Simulation summary

When an intermediate of the gas-phase ligand exchange NiCp(NO) + AlH3 → NiH(NO) + AlH2Cp (singlet, with both the old and the new bonds) is calculated with ωB97X-D3(BJ) (remark: spin-contaminated), the Ni-C distance (bond that the reaction breaks) is 2.11 Å, the Ni-C Mayer bond order (bond that the reaction breaks) is 0.83, the Al-H distance (bond that the reaction breaks) is 1.69 Å, the Al-H Mayer bond order (bond that the reaction breaks) is 0.52, the Ni-H distance (bond that the reaction forms) is 1.60 Å and the Ni-H Mayer bond order (bond that the reaction forms) is 0.46.